Relaxed structures from a DFT study of C on As's site next to a vacancy of B in BAs (F-43m)

They can include metastable forms and reference structures, such as a clean host or a free molecule. Learned potentials proposed many of the starting structures, and made any amorphous part.

A periodic cell (As127B127C, charge -1, net moment 3 μB), relaxed in HSE06:
255
Lattice="-9.5425 9.5425 9.5425 9.5425 -9.5425 9.5425 9.5425 9.5425 -9.5425" pbc="T T T"
As 8.352 8.357 -8.352
B 9.541 7.16 -7.159
B 7.155 9.55 -7.155
As 8.35 5.967 -5.964
As 5.967 8.355 -5.967
B 4.769 4.771 -4.77
B 9.544 4.773 -4.77
B 7.154 7.161 -4.773
B 4.772 9.545 -4.773
As 3.575 3.576 -3.575
As 8.351 3.579 -3.578
As 13.145 3.579 -3.555
As 5.962 5.966 -3.578
As 10.739 5.968 -3.579
As 3.577 8.349 -3.577
As 8.348 8.373 -3.603
As 5.965 10.745 -3.591
As 3.575 13.122 -3.576
B 9.546 2.387 -2.384
B 2.377 4.761 -2.377
B 7.156 4.772 -2.386
B 11.935 4.774 -2.381
B 4.764 7.153 -2.382
B 9.541 7.17 -2.399
B 2.379 9.531 -2.379
B 7.153 9.547 -2.393
B 4.77 11.926 -2.389
B 2.382 14.312 -2.382
B 14.36 2.397 -2.341
As 8.352 1.195 -1.19
As 13.14 1.202 -1.183
As 1.184 3.555 -1.184
As 5.964 3.58 -1.192
As 10.741 3.58 -1.191
As 3.566 5.955 -1.189
As 8.35 5.971 -1.2
As 1.183 8.33 -1.183
As 5.96 8.349 -1.197
As 3.575 10.729 -1.193
As 1.19 13.118 -1.19
As 5.964 13.119 -1.195
As 3.578 15.504 -1.191
As 1.198 17.884 -1.198
B 9.546 0.001 0.001
B 14.36 0.044 0.011
B 2.394 2.371 -0.014
B 7.157 2.387 0.002
B 11.936 2.39 0.005
B 4.767 4.768 0.002
B 9.544 4.774 -0.003
B 2.341 7.11 0.011
B 7.155 7.157 -0.002
B -0.005 9.534 0.005
B 4.757 9.528 0.001
B 2.384 11.924 0.001
B 7.153 11.925 -0.002
B -0.002 14.313 0.002
B 4.772 14.311 0
B 2.387 16.695 -0.001
B -0.146 4.512 0.145
C -0.919 3.304 0.919
As 3.575 -1.19 1.191
As 8.351 -1.193 1.194
As 13.145 -1.169 1.194
As 1.183 1.202 1.17
As 5.964 1.193 1.194
As 10.741 1.194 1.194
As 15.586 1.262 1.199
As 3.571 3.576 1.19
As 8.351 3.579 1.194
As 13.133 3.582 1.197
As 1.123 5.884 1.199
As 5.961 5.964 1.192
As 10.737 5.964 1.192
As -1.197 8.337 1.197
As 3.554 8.325 1.194
As 8.348 8.35 1.191
As 1.191 10.729 1.194
As 5.957 10.728 1.192
As -1.194 13.119 1.194
As 3.578 13.119 1.194
As 1.192 15.506 1.194
B -0.146 2.531 2.126
B 4.769 -2.384 2.385
B 9.544 -2.385 2.387
B 14.315 -2.382 2.388
B 2.377 0.008 2.375
B 7.156 -0.001 2.387
B 11.935 0.004 2.389
B 4.767 2.387 2.383
B 9.544 2.382 2.389
B 14.339 2.406 2.389
B 2.378 4.773 2.387
B 7.156 4.771 2.386
B 11.932 4.772 2.386
B -0.021 7.131 2.389
B 4.767 7.155 2.388
B 9.542 7.156 2.383
B -2.387 9.538 2.386
B 2.381 9.535 2.389
B 7.155 9.542 2.386
B 0.003 11.926 2.389
B 4.77 11.926 2.387
B -2.386 14.314 2.386
B 2.386 14.314 2.387
As -1.199 1.262 3.498
As 1.123 3.584 3.498
As 3.577 -3.577 3.58
As 8.35 -3.579 3.581
As 13.12 -3.577 3.58
As 1.189 -1.181 3.57
As 5.962 -1.192 3.58
As 10.739 -1.194 3.582
As 3.566 1.196 3.57
As 8.35 1.185 3.586
As 13.134 1.202 3.577
As -3.575 3.624 3.575
As 5.961 3.578 3.578
As 10.737 3.577 3.579
As -1.239 5.96 3.575
As 3.572 5.96 3.575
As 8.349 5.964 3.579
As 1.183 8.336 3.577
As 10.733 8.35 3.576
As -3.584 8.354 3.584
As 5.962 8.35 3.58
As -1.192 10.733 3.579
As 3.579 10.731 3.582
As -3.579 13.121 3.579
As 1.2 13.12 3.586
B -0.011 0.044 4.725
B -2.389 2.406 4.746
B 2.341 2.397 4.725
B -0.021 4.774 4.746
B 4.773 -4.769 4.775
B 9.541 -4.774 4.775
B 2.381 -2.379 4.768
B 7.154 -2.388 4.775
B 11.924 -2.39 4.778
B 4.764 0.004 4.768
B 9.541 -0.014 4.785
B 7.155 2.383 4.772
B 11.932 2.384 4.772
B -4.774 4.777 4.774
B 4.767 4.774 4.769
B 9.542 4.768 4.77
B -2.392 7.16 4.774
B 2.383 7.155 4.77
B 7.157 7.158 4.773
B 11.923 7.157 4.772
B -4.772 9.547 4.772
B 0.001 9.538 4.772
B 4.775 9.546 4.778
B 9.543 9.54 4.767
B -2.383 11.928 4.77
B 2.399 11.929 4.785
As 1.183 1.202 5.945
As 3.554 3.579 5.939
As 8.352 -5.967 5.971
As 5.967 -3.582 5.97
As 10.731 -3.587 5.976
As 3.577 -1.192 5.964
As 8.348 -1.218 5.988
As 5.96 1.189 5.964
As 10.736 1.187 5.968
As -1.197 3.582 5.952
As 8.348 3.576 5.964
As -3.584 5.969 5.968
As 1.183 5.962 5.951
As 5.962 5.965 5.965
As 10.733 5.962 5.964
As -5.963 8.349 5.963
As -1.194 8.352 5.967
As 3.578 8.351 5.965
As 8.352 8.353 5.967
As -3.576 10.737 5.964
As 1.198 10.734 5.968
As 5.972 10.739 5.976
B 2.379 0.006 7.146
B -0.005 2.39 7.149
B 4.757 2.386 7.143
B 2.381 4.774 7.15
B 7.155 -4.77 7.164
B 4.772 -2.387 7.159
B 9.531 -2.432 7.201
B 7.153 -0.007 7.162
B 9.541 2.382 7.158
B -2.387 4.772 7.153
B 7.155 4.771 7.156
B -4.772 7.157 7.161
B 0.001 7.157 7.153
B 4.775 7.164 7.161
B 9.543 7.153 7.155
B -7.154 9.539 7.153
B -2.384 9.546 7.16
B 2.397 9.549 7.163
B 7.167 9.551 7.165
B -4.768 11.927 7.155
As 1.193 -1.19 8.344
As -1.195 1.194 8.344
As 3.575 1.192 8.344
As 1.191 3.58 8.344
As 5.957 3.578 8.343
As -1.192 5.964 8.347
As 3.579 5.968 8.346
As 1.198 8.353 8.349
As -5.956 10.73 8.345
As 8.372 -8.341 8.359
As 6.044 -5.958 8.419
As 8.343 -3.659 8.419
As 3.591 -3.58 8.359
As 5.965 -1.206 8.359
As 8.348 1.187 8.351
As 8.348 5.964 8.35
As -3.576 8.35 8.352
As 5.972 8.361 8.354
B 2.389 -2.385 9.541
B -0.002 0.001 9.539
B 4.77 -0.004 9.541
B 2.384 2.387 9.539
B 7.153 2.384 9.539
B 0.003 4.774 9.541
B 4.77 4.773 9.54
B -2.383 7.156 9.542
B 2.399 7.17 9.544
B 7.159 7.16 9.544
B -9.529 9.533 9.528
B -4.768 9.54 9.542
B 4.797 -4.768 9.563
B 7.153 -2.412 9.563
B 7.416 -7.012 9.688
As 3.576 -1.19 10.736
As 1.19 1.195 10.733
As 5.964 1.19 10.734
As -1.194 3.579 10.734
As 3.578 3.579 10.733
As -3.579 5.964 10.735
As 1.2 5.971 10.735
As 5.964 5.967 10.735
As 5.968 -3.583 10.781
B 4.768 -2.383 11.935
B 2.382 0.003 11.926
B -0.002 2.387 11.928
B 4.772 2.385 11.925
B -2.386 4.771 11.929
B 2.386 4.772 11.928
As 3.574 -3.573 13.126
As -1.195 1.193 13.121
As 3.578 1.195 13.119
As -3.579 3.578 13.124
As 1.192 3.58 13.121
B -2.383 2.387 14.318
B 2.387 2.385 14.31
As 1.198 1.187 15.498
B 0.014 2.371 16.691

A periodic cell (As127B127C, charge -2, net moment 2 μB), relaxed in HSE06:
255
Lattice="-9.5425 9.5425 9.5425 9.5425 -9.5425 9.5425 9.5425 9.5425 -9.5425" pbc="T T T"
As 8.35 8.356 -8.351
B 9.542 7.16 -7.16
B 7.154 9.547 -7.154
As 8.351 5.967 -5.962
As 5.964 8.353 -5.965
B 4.768 4.771 -4.769
B 9.548 4.775 -4.767
B 7.154 7.16 -4.772
B 4.765 9.535 -4.766
B 7.111 11.927 -4.788
B 4.776 14.277 -4.778
As 3.573 3.577 -3.574
As 8.354 3.581 -3.576
As 5.962 5.965 -3.576
As 10.745 5.968 -3.573
As 3.575 8.344 -3.575
As 8.347 8.372 -3.599
As 5.966 10.728 -3.582
As 3.577 13.121 -3.578
As 13.149 3.582 -3.549
B 4.775 2.386 -2.387
B 9.55 2.391 -2.381
B 2.374 4.761 -2.375
B 7.158 4.773 -2.384
B 11.945 4.778 -2.371
B 4.762 7.15 -2.378
B 9.543 7.17 -2.397
B 2.378 9.53 -2.378
B 7.145 9.535 -2.383
B 4.767 11.919 -2.389
B 2.381 14.304 -2.381
B 14.364 2.4 -2.335
As 8.353 1.196 -1.191
As 13.142 1.204 -1.178
As 1.179 3.559 -1.18
As 5.964 3.581 -1.191
As 10.748 3.581 -1.185
As 3.565 5.956 -1.187
As 8.352 5.971 -1.197
As 1.182 8.334 -1.183
As 5.961 8.342 -1.189
As 3.575 10.73 -1.193
As 8.345 10.736 -1.204
As 1.189 13.121 -1.189
As 5.963 13.119 -1.202
As 3.581 15.502 -1.198
As 1.199 17.883 -1.199
B 9.548 0.003 0.001
B 14.361 0.043 0.015
B 2.391 2.371 -0.013
B 7.159 2.388 0.002
B 11.947 2.397 0.014
B 4.766 4.768 0.003
B 9.548 4.776 -0.001
B 2.341 7.113 0.011
B 7.154 7.153 0.003
B -0.002 9.547 0.002
B 4.757 9.528 0.003
B 2.385 11.928 0.002
B 7.153 11.926 -0.005
B -0.003 14.313 0.003
B -0.151 4.518 0.151
C -0.917 3.303 0.917
As 3.575 -1.19 1.189
As 8.351 -1.193 1.192
As 13.141 -1.171 1.195
As 1.179 1.2 1.173
As 5.963 1.193 1.193
As 10.745 1.193 1.197
As 15.575 1.262 1.213
As 3.567 3.577 1.191
As 8.353 3.58 1.195
As 13.154 3.578 1.216
As 1.122 5.897 1.203
As 5.961 5.962 1.195
As 10.745 5.963 1.194
As 3.555 8.329 1.196
As -1.188 8.355 1.189
As 8.35 8.35 1.191
As 1.196 10.737 1.194
As 5.958 10.73 1.191
As -1.195 13.122 1.195
As 3.581 13.122 1.192
As 1.193 15.507 1.193
B -0.153 2.529 2.129
B 4.77 -2.384 2.384
B 9.539 -2.39 2.388
B 14.314 -2.383 2.388
B 2.375 0.007 2.374
B 7.157 0 2.386
B 11.924 -0.009 2.396
B 4.766 2.387 2.382
B 9.547 2.383 2.389
B 14.327 2.382 2.431
B 2.374 4.776 2.386
B 7.156 4.772 2.386
B 11.941 4.771 2.388
B -0.004 7.164 2.394
B 4.766 7.156 2.389
B 9.546 7.157 2.382
B -2.385 9.545 2.384
B 2.39 9.548 2.391
B 7.156 9.543 2.385
B 0.004 11.931 2.39
B 4.775 11.93 2.388
B -2.387 14.316 2.387
B 2.388 14.315 2.387
As -1.213 1.262 3.508
As 1.113 3.589 3.494
As -1.263 5.981 3.493
As 3.579 -3.576 3.581
As 8.347 -3.58 3.581
As 13.118 -3.577 3.58
As 1.188 -1.182 3.572
As 5.962 -1.191 3.58
As 10.731 -1.201 3.581
As 3.563 1.198 3.569
As 8.351 1.187 3.584
As 13.123 1.185 3.576
As 5.96 3.58 3.576
As 10.744 3.576 3.579
As 3.569 5.963 3.575
As 8.352 5.965 3.578
As -3.583 8.36 3.584
As 1.193 8.354 3.571
As 5.962 8.352 3.58
As -1.191 10.737 3.579
As 3.585 10.739 3.582
As -3.58 13.123 3.58
As 1.202 13.123 3.587
B -0.016 0.043 4.723
B 2.334 2.4 4.72
B -0.053 4.786 4.712
B 4.775 -4.767 4.778
B 9.539 -4.774 4.776
B 2.383 -2.378 4.769
B 7.153 -2.387 4.776
B 11.92 -2.393 4.78
B 4.762 0.006 4.767
B 9.539 -0.015 4.785
B 7.154 2.388 4.768
B 11.93 2.377 4.775
B 4.765 4.775 4.767
B 9.546 4.769 4.768
B -2.385 7.159 4.757
B 2.379 7.16 4.767
B 7.158 7.159 4.772
B 0.004 9.544 4.772
B 4.776 9.549 4.78
B -4.771 9.551 4.771
B -2.382 11.931 4.772
B 2.403 11.933 4.788
As 1.178 1.204 5.942
As -1.217 3.579 5.928
As 3.549 3.582 5.935
As -3.583 5.956 5.945
As 1.164 5.96 5.931
As 8.351 -5.966 5.975
As 5.967 -3.58 5.973
As 10.729 -3.587 5.977
As 3.578 -1.191 5.966
As 8.346 -1.214 5.987
As 5.96 1.196 5.957
As 10.734 1.187 5.967
As 8.35 3.579 5.961
As 5.961 5.967 5.963
As 10.74 5.96 5.962
As -5.96 8.347 5.959
As -1.198 8.351 5.957
As 3.577 8.352 5.965
As 8.353 8.352 5.967
As -3.576 10.74 5.965
As 1.2 10.738 5.969
As 5.973 10.74 5.979
B 2.377 0.01 7.144
B -0.015 2.397 7.136
B 4.754 2.39 7.139
B -2.388 4.772 7.143
B 2.37 4.779 7.139
B -4.765 7.15 7.149
B -0.002 7.159 7.146
B 7.156 -4.767 7.169
B 4.775 -2.383 7.164
B 9.531 -2.43 7.201
B 7.151 0.005 7.154
B 9.54 2.385 7.157
B 7.155 4.773 7.154
B 4.773 7.165 7.159
B 9.546 7.151 7.151
B -7.152 9.537 7.151
B -2.381 9.547 7.157
B 7.168 9.55 7.167
B 2.398 9.552 7.165
As 1.197 -1.19 8.346
As 3.573 1.195 8.342
As 8.348 1.195 8.347
As 1.185 3.581 8.336
As 5.955 3.58 8.34
As -1.195 5.963 8.339
As 3.572 5.968 8.34
As 8.349 5.964 8.349
As -3.576 8.347 8.345
As 1.196 8.353 8.345
As -5.958 10.73 8.345
As 8.369 -8.342 8.364
As 6.049 -5.954 8.429
As 3.61 -3.582 8.378
As 8.34 -3.647 8.421
As 5.971 -1.19 8.351
As 5.97 8.361 8.355
B 2.396 -2.383 9.544
B 7.15 -2.38 9.549
B -0.002 0.003 9.536
B 4.77 0.001 9.538
B 2.38 2.39 9.534
B 7.152 2.388 9.538
B -4.768 4.769 9.539
B 0 4.776 9.536
B 4.767 4.775 9.536
B -7.152 7.151 9.538
B -2.382 7.156 9.538
B 2.397 7.17 9.542
B 7.16 7.16 9.543
B -9.529 9.53 9.528
B -4.767 9.539 9.539
B 4.829 -4.759 9.595
B 7.413 -7.014 9.696
As 3.585 -1.192 10.74
As 1.19 1.196 10.731
As 5.963 1.195 10.733
As -1.195 3.58 10.731
As 3.575 3.581 10.73
As -3.578 5.965 10.733
As 1.196 5.97 10.732
As 5.962 5.967 10.733
As 6.045 -3.563 10.805
B 4.785 -2.384 11.93
B 2.385 0.004 11.923
B -0.002 2.388 11.926
B 4.77 2.389 11.924
B -2.387 4.771 11.928
B 2.384 4.773 11.927
As 6.01 -5.92 13.07
As 3.596 -3.586 13.126
As 1.197 -1.195 13.118
As -1.193 1.194 13.121
As 3.577 1.197 13.118
As -3.576 3.58 13.124
As 1.19 3.581 13.121
B 2.392 -2.392 14.307
B 0.003 -0.004 14.309
B -2.382 2.387 14.319
B 2.386 2.386 14.31
As 1.197 1.188 15.5
B 0.012 2.371 16.694

A periodic cell (As127B127C, net moment 2 μB), relaxed in DD-r2SCAN (10.7% exact exchange):
255
Lattice="-9.5469 9.5469 9.5469 9.5469 -9.5469 9.5469 9.5469 9.5469 -9.5469" pbc="T T T"
B 7.158 9.543 -7.159
As 10.733 8.341 -5.969
As 5.962 8.357 -5.963
As 8.354 10.738 -5.967
As 5.963 13.126 -5.964
B 4.771 4.78 -4.772
B 14.316 4.775 -4.775
B 7.153 7.161 -4.772
B 11.93 7.158 -4.775
B 9.547 9.542 -4.774
B 4.772 9.552 -4.772
B 4.768 14.323 -4.769
As 3.577 3.579 -3.578
As 5.962 5.971 -3.577
As 10.733 5.965 -3.592
As 3.581 8.351 -3.582
As 8.353 8.355 -3.578
As 5.969 10.741 -3.58
As 3.572 13.122 -3.573
B 2.382 4.772 -2.383
B 7.158 4.774 -2.39
B 11.929 4.776 -2.393
B 4.772 7.161 -2.382
B 9.547 7.16 -2.391
B 2.388 9.545 -2.388
B 7.16 9.55 -2.383
B 4.776 11.936 -2.388
B 2.372 14.321 -2.372
As 1.19 3.576 -1.191
As 5.966 3.579 -1.196
As 10.738 3.581 -1.198
As 15.506 3.579 -1.2
As 3.579 5.964 -1.192
As 8.354 5.967 -1.196
As 1.201 8.341 -1.201
As 5.969 8.353 -1.192
As 3.592 10.732 -1.201
As 1.19 13.086 -1.191
As 3.57 15.509 -1.188
As 1.183 17.883 -1.183
B 2.385 2.383 0.001
B 7.156 2.383 -0.002
B 11.932 2.387 -0.003
B 16.703 2.385 -0.003
B -0.003 4.772 0.002
B 4.773 4.771 0.001
B 9.549 4.777 -0.002
B 2.387 7.156 0.002
B 7.162 7.16 0.001
B 0.009 9.536 -0.01
B 4.776 9.546 0.002
B 2.397 11.924 -0.009
B 4.771 14.318 0.001
B 2.343 16.663 0.009
B -0.006 19.086 0.005
B -0.159 14.07 0.158
C -0.902 12.834 0.901
As 13.124 -1.192 1.193
As 1.191 1.188 1.195
As 5.959 1.186 1.193
As 10.737 1.196 1.19
As 15.513 1.191 1.192
As -1.196 3.578 1.195
As 3.579 3.577 1.194
As 8.351 3.582 1.191
As 13.126 3.581 1.191
As 1.192 5.964 1.196
As 5.963 5.969 1.193
As 10.747 5.974 1.193
As -1.194 8.354 1.193
As 3.572 8.36 1.189
As 8.355 8.354 1.194
As 1.19 10.742 1.153
As 5.968 10.741 1.196
As 3.579 13.127 1.193
As 1.133 15.434 1.204
As -1.198 17.889 1.197
B -0.159 12.091 2.136
B 4.769 -2.389 2.389
B 14.318 -2.386 2.394
B 2.382 -0.007 2.389
B 7.158 -0.001 2.386
B 11.929 0.003 2.386
B 0.002 2.385 2.391
B 4.772 2.384 2.388
B 9.544 2.389 2.386
B 14.32 2.387 2.385
B -2.389 4.774 2.389
B 2.387 4.772 2.389
B 7.158 4.775 2.388
B 11.934 4.775 2.386
B -0.001 7.161 2.385
B 4.768 7.164 2.39
B 9.549 7.161 2.388
B -2.39 9.549 2.389
B 7.16 9.546 2.389
B 2.372 9.561 2.388
B 4.771 11.934 2.385
B 2.383 14.322 2.389
B -0.023 16.682 2.39
As -1.204 10.8 3.501
As 1.133 13.137 3.501
As 8.354 -3.578 3.583
As 13.123 -3.576 3.584
As 5.964 -1.192 3.582
As 10.738 -1.194 3.578
As 3.58 1.19 3.584
As 8.35 1.194 3.578
As 13.126 1.195 3.578
As 1.2 3.579 3.588
As 5.965 3.58 3.582
As 10.739 3.582 3.578
As -1.194 5.968 3.581
As 3.577 5.968 3.582
As 8.353 5.967 3.581
As -3.58 8.355 3.579
As 1.187 8.362 3.575
As 5.965 8.355 3.582
As 3.57 10.745 3.575
As 8.354 10.733 3.588
As 5.965 13.127 3.581
As -3.578 13.163 3.578
As -1.23 15.511 3.578
As 3.578 15.512 3.579
B -0.009 9.589 4.729
B 2.343 11.942 4.729
B -2.391 11.955 4.749
B -0.023 14.323 4.749
B 7.157 -2.383 4.778
B 11.928 -2.386 4.775
B 4.775 0.002 4.779
B 9.544 -0.001 4.77
B -2.385 2.387 4.773
B 2.4 2.386 4.787
B 7.161 2.387 4.775
B 11.934 2.389 4.77
B 0.002 4.774 4.775
B 4.775 4.775 4.777
B 9.546 4.772 4.775
B -2.389 7.163 4.772
B 2.383 7.166 4.772
B 7.157 7.158 4.777
B 11.93 7.158 4.779
B -4.773 9.549 4.772
B 4.767 9.549 4.772
B 9.546 9.533 4.787
B 7.158 11.931 4.775
As -1.197 8.376 5.943
As 1.183 10.75 5.95
As 3.557 13.129 5.944
As 5.964 -3.579 5.969
As 10.738 -3.583 5.967
As 3.58 -1.192 5.968
As 8.357 -1.187 5.974
As 1.198 1.192 5.97
As 5.971 1.199 5.976
As 10.747 1.185 5.955
As -1.192 3.581 5.967
As 3.603 3.582 5.99
As 8.353 3.58 5.967
As -3.582 5.968 5.969
As 1.196 5.97 5.966
As 5.967 5.965 5.969
As 10.734 5.962 5.976
As 8.35 8.33 5.99
As -5.969 8.353 5.968
As 3.578 8.355 5.967
As -3.579 10.746 5.955
As 5.962 10.737 5.966
As -1.198 13.13 5.956
B 9.556 2.377 7.149
B -0.001 7.173 7.147
B 4.759 11.933 7.147
B 7.158 -4.775 7.159
B 4.775 -2.381 7.163
B 9.544 -2.391 7.159
B 2.396 0.005 7.166
B 7.158 0.014 7.175
B 0.002 2.387 7.161
B 4.817 2.395 7.203
B -2.387 4.775 7.159
B 2.392 4.776 7.164
B 7.157 4.775 7.163
B 9.538 7.116 7.203
B -4.78 7.158 7.163
B 4.774 7.158 7.163
B -7.167 9.536 7.166
B 7.157 9.54 7.164
B -2.39 9.551 7.154
B 2.38 9.552 7.15
B -4.774 11.933 7.156
B -0.006 11.938 7.153
As -1.193 5.974 8.347
As 1.193 8.356 8.348
As -1.196 10.741 8.349
As 3.576 10.739 8.348
As 3.58 -3.577 8.351
As 8.351 -3.583 8.355
As 1.199 -1.191 8.353
As 5.971 -1.185 8.359
As -1.191 1.196 8.356
As 3.597 1.203 8.364
As 8.394 1.195 8.356
As -3.579 3.582 8.355
As 1.198 3.581 8.355
As 6.046 3.59 8.413
As 8.342 5.887 8.413
As 3.591 5.965 8.36
As 5.968 8.341 8.36
As -3.585 8.353 8.351
As -5.971 10.734 8.353
As 8.351 10.735 8.355
B 4.772 -4.773 9.544
B 2.4 -2.374 9.547
B 7.161 -2.386 9.548
B 0.002 0.001 9.548
B -2.386 2.388 9.549
B 0.001 4.777 9.544
B -2.389 7.161 9.544
B 2.39 7.16 9.546
B -4.788 9.533 9.547
B -0.002 9.548 9.544
B 4.773 9.542 9.546
B 4.817 0.042 9.556
B 2.393 2.391 9.552
B 4.797 4.776 9.569
B 7.156 7.135 9.569
B 7.41 2.545 9.705
As 5.965 -3.579 10.74
As 3.603 -1.171 10.743
As 1.198 1.194 10.742
As -1.192 3.582 10.742
As 3.59 3.583 10.744
As -3.582 5.967 10.74
As 1.195 5.967 10.739
As -5.99 8.33 10.743
As -1.195 8.354 10.738
As 6.046 1.253 10.751
As 5.969 5.964 10.776
B 4.775 -2.384 11.936
B 2.392 0.004 11.936
B 0.001 2.383 11.938
B 4.798 2.408 11.937
B -2.388 4.775 11.936
B 2.389 4.774 11.935
B -0.002 7.16 11.932
As 3.577 -3.579 13.129
As 1.196 -1.194 13.131
As 3.591 1.199 13.125
As 1.195 3.579 13.127
B 2.39 2.386 14.32
B -0.002 4.771 14.32
As 1.193 1.187 15.517
As -1.195 3.577 15.514
B -0.002 2.383 16.708
